Simulation summary

Compound; Symmetry; System; Method; Result
CdSb2O6; P-31m; -; HSE; "HSE06 conduction-band complexity factor 1; effective mass m* of electrons along the axis of smallest mass from the HSE06 hybrid functional 0.26 m0; effective mass m* of electrons along the axis of largest mass from the HSE06 hybrid functional 0.32 m0; assured Nv*K* for electrons (HSE06) 1; assured electron density-of-states effective mass (HSE06) 0.28 m0; minimum vertical separation between the two lowest conduction bands near the CBM (HSE06, up to 5 eV) 4.37 eV"
EuAuIn2; Cmcm, No. 63; -; r²SCAN; "shear modulus G 31 GPa; Young's modulus of elasticity 80 GPa"
Cu2SiSeS2; Cmc2_1, No. 36; (100) surface plane; r²SCAN; ionisation energy 5.08 eV
YMgGa; P-62m, No. 189; -; r²SCAN; E_form of the lowest-energy stoichiometric antisite pair 1.18 eV